Simulation summary

According to RPBE on rescaled r2SCAN geometries, a freestanding 0.22-nm-thick (110)-oriented thin film of molybdenum (Im-3m) (1-atomic-layer slab) (remark: not checked against measurements; the relaxation wasn't fully converged) has an energy per atom relative to the bulk crystal at 0 K of 2.773 eV per atom and an effective surface energy γ_eff at 0 K (excess energy per nominal area) of 3.12 J/m2.